{"formula": "lanthanum oxyselenide", "sg": "P-3m1", "case": "O_Se defect", "xc": "DD-RSH-CAM", "ε(0/−) − E_v [eV]": 3.63, "E_c − ε(0/−) [eV]": 0.30}